When bis(cyclopentadienyl)nickel adsorbed on a full inhibitor layer of (dimethylamino)trimethylsilane (bound by SiMe3(NMe2) → SiC5H14N* + ½ H2; 1.9 per nm²) on clean Ru(0001) (1.57 nm² supercell) is calculated with transition-state theory on rev-vdW-DF2//r²SCAN+rVV10 (remark: not checked against measurements; with estimated vibrations), the lg(k_des/s⁻¹), molecular desorption, T = 150 °C is 12.8.
When H2 adsorbed on β-Si3N4(0001) with 6.0 OH and 6.0 NH per nm², carrying the product of O-H* + Ru(cymene)(chd) → O-Ru(cymene)(chd·H)* (1.50 nm² supercell) is calculated with transition-state theory on rev-vdW-DF2//r²SCAN+rVV10 (remark: not checked against measurements; the slab has a lower form), the lg(k_des/s⁻¹), molecular desorption, T = 450 °C is 13.1.
When tricarbonyl(trimethylenemethane)ruthenium adsorbed on a full inhibitor layer of (tert-butyl)(dimethylamino)dimethylsilane (bound by SiMe2(tBu)(NMe2) + H* → SiC6H15* + C2H7N; 0.7 per nm²) on methyl-terminated amorphous SiO2 with residual OH (2.8 Si-CH3 and 1.4 OH per nm²), a model of SiOCH (1.45 nm² supercell) is calculated with transition-state theory on r²SCAN+rVV10 (remark: not checked against measurements; one patch of a glass that a learned potential made; the slab may have a lower form; with estimated vibrations), the lg(k_des/s⁻¹), molecular desorption, T = 150 °C is 12.0.
We ran transition-state theory on optB88-vdW//r²SCAN+rVV10 on tetrakis(dimethylamido)hafnium adsorbed on a full inhibitor layer of butanethiol (bound by BuSH → C4H9S* + ½ H2; 6.1 per nm²) on bare W(110) (1.48 nm² cell) (remark: not checked against measurements; with estimated vibrations) and found that its lg(k_des/s⁻¹), molecular desorption, T = 150 °C is 12.4.